We ran AM05 on Mn₃InC (Pm3̄m) and found that its volume per atom is 11.4 Å^3/atom.